DFT results

crystal	space group	functional	refractive index at 589 nm (at 51° from c)	refractive index at 589 nm (along b)	refractive index at 589 nm (at 21° from a)
BeMg2Cl6	C2/c	r2SCAN+rVV10 shifted to the HSE06 gap	1.65	1.66	1.67